According to r2SCAN+rVV10, orthorhombic IrTaO5 (Pnma, orthorhombic) has a formation enthalpy of -1.97 eV per atom.
According to r2SCAN+DMFT at 600 K with a fixed double counting, paramagnetic, orthorhombic MnPd4B (Cmmm, orthorhombic) (double counting: fixed, bands: r2scan, kelvin: 600) has a paramagnetic DMFT band gap of 0.0 eV, a maximum persistent local magnetic moment along one axis in the paramagnetic state (DMFT) of 4.25 μB and a maximum instantaneous local moment along a single axis (DMFT) of 4.31 μB.
According to HSE06 with spin-orbit coupling, Hg2PoTe (Cmmm) has an E_inv (HSE06, negative for inverted bands) of -0.45 eV.
At the r²SCAN level, orthorhombic BaMnSbSe4 (Pnnm, orthorhombic) shows a formation enthalpy of -1.07 eV per atom.
According to r²SCAN, the (131) surface of VCr2C (Cmcm) (no spin) has a γ_surf of 3.22 J/m^2.
At the r²SCAN level, hexagonal Ti15CrGa8 (P-6m2, hexagonal) shows a mass per unit volume of 5.75 g/cm3, a formation energy ΔE_cp relative to the most competing phases of 21 meV atom⁻¹, a cohesive energy of 4.45 eV per atom and a DOS at the Fermi level of 0.52 per eV per atom.
According to r²SCAN, monoclinic WFeSi2 (P2_1, monoclinic) (remark: the magnetic order is undecided) has a magnetic moment per atom of 0.22 Bohr magnetons per atom.
At the r2SCAN+U level, triclinic Mn2Zr5O12 (P-1, triclinic) shows an average volume per atom of 12.1 A^3/atom.